DFT results

[PET-OMat-S (machine-learned potential)] lutetium nickel silicide LuNi2Si2 in I4/mmm, No. 139, -1% [100] uniaxial strain: strain energy = 0.800 meV per atom, uniaxial stress (tension positive) = -1.747 GPa
[r2SCAN] Cs2Ga2As2O in C2/m, No. 12, under +2.25% shear between [100] and [010]: strain energy = 0.999 meV per atom, shear stress component = 0.533 GPa
[MACE-MPA-0+D3(BJ) (machine-learned potential)] B1 CaTe, +3% biaxial strain parallel to (110): strain energy = 13.94 meV per atom, direction-averaged in-plane stress σip (positive for tension) = 2.260 GPa
[PBEsol+D3(BJ)] delafossite AgInO2 in R-3m, No. 166, +0.8% biaxial strain parallel to (11-20): strain energy = 1.509 meV per atom, direction-averaged in-plane stress σip (positive for tension) = 2.046 GPa
[r2SCAN] ZrGeO4 in Cmmm, No. 65, under biaxial strain of +1.5% in the (001) plane, other dimensions fixed: strain energy = 6.701 meV per atom, direction-averaged in-plane stress σip (positive for tension) = 6.779 GPa
[PET-OMAD-S (machine-learned potential)] rock-salt YN in Fm-3m, +1.5% biaxial strain in the (001) plane, other dimensions held: strain energy = 7.628 meV per atom, direction-averaged in-plane stress σip (positive for tension) = 5.519 GPa
[PET-OMat-S (machine-learned potential)] zincblende CdS, under +4.5% shear between [110] and [001]: strain energy = 4.351 meV per atom, shear stress component = 1.172 GPa
[r2SCAN] lithium niobite (LiNbO2), +2% [11-20] uniaxial strain: strain energy = 4.557 meV per atom, uniaxial stress (tension positive) = 7.920 GPa
[MACE-MPA-0 (machine-learned potential)] rhombohedral Ni3C, +1% [11-20] uniaxial strain: strain energy = 0.581 meV per atom, uniaxial stress (tension positive) = 1.905 GPa
[r²SCAN+SOC] BaAsF in Cmcm, No. 63, under biaxial strain of +2% in the (001) plane, other dimensions fixed: strain energy = 6.389 meV per atom, direction-averaged in-plane stress σip (positive for tension) = 2.032 GPa
[HSE06] A15 V3Au, +1.2% biaxial strain parallel to (001): strain energy = 6.150 meV per atom, direction-averaged in-plane stress σip (positive for tension) = 5.747 GPa
[PBEsol] hafnium zirconium oxide HfZrO4 in Pmmn, No. 59, under +1.5% shear between [010] and [100]: strain energy = 1.345 meV per atom, shear stress component = 2.607 GPa
[r2SCAN] γ-Si3N4, under +5.4% shear between [001] and [110]: strain energy = 26.96 meV per atom, shear stress component = 19.36 GPa
[PET-MAD-S 1.6 (machine-learned potential)] Li2MgCdBiSb in Pmm2, No. 25, under +5.4% shear between [001] and [100]: strain energy = 6.811 meV per atom, shear stress component = 1.577 GPa
[PET-OMAD-S (machine-learned potential)] Cs2CoS2F in P-3m1, No. 164, +1.5% [0001] uniaxial strain: strain energy = 1.363 meV per atom, uniaxial stress (tension positive) = 1.399 GPa
[MACE-MPA-0+D3(BJ) (machine-learned potential)] chalcopyrite-type ZnSiP2, +1% biaxial strain parallel to (001): strain energy = 1.349 meV per atom, direction-averaged in-plane stress σip (positive for tension) = 1.132 GPa
[r2SCAN] LiThNSe in R-3m, +2.25% shear strain between [11-20] and [1-100]: strain energy = 1.329 meV per atom, shear stress component = 0.989 GPa
[PBEsol] scandium indium nitride Sc4In3N7 in R3m, No. 160, -1.5% [0001] uniaxial strain: strain energy = 2.802 meV per atom, uniaxial stress (tension positive) = -5.062 GPa
[PBEsol] TiIrZnAl in F-43m, -1% uniaxial strain along [111]: strain energy = 1.471 meV per atom, uniaxial stress (tension positive) = -3.090 GPa
[LAK] AgF in P63/mmc, +1.2% biaxial strain in the (0001) plane: strain energy = 0.316 meV per atom, direction-averaged in-plane stress σip (positive for tension) = 0.571 GPa
[r2SCAN] intermetallic Ba2Rh2Zn in R-3m, No. 166, under biaxial strain of -2.4% in the (0001) plane, other dimensions fixed (remark: doubtful: two programs disagree under PBEsol): strain energy = 17.31 meV per atom
[rev-vdW-DF2] α-PbO2-type SnO2 in Pbcn, No. 60, under +1.8% shear between [010] and [100]: strain energy = 1.282 meV per atom, shear stress component = 1.823 GPa
[GFN1-xTB (tight binding)] titanium oxide Ti6O in P-31m, No. 162, under biaxial strain of +2% in the (11-20) plane, other dimensions fixed: strain energy = 16.86 meV per atom, direction-averaged in-plane stress σip (positive for tension) = 6.578 GPa
[BEEF-vdW] Rb2ZnGeSe4 in I-42m, No. 121, under biaxial strain of -3% in the (100) plane, other dimensions fixed: strain energy = 10.68 meV per atom, direction-averaged in-plane stress σip (positive for tension) = -1.947 GPa